DFT results

[HSE] RbTlCdBr6 (P312): computed bandgap energy = 2.66 eV